Formula & Symmetry & Functional & Theoretical band gap [eV] \\
\hline
In2TeSe & P-3m1 & HSE12s & 0.9 \\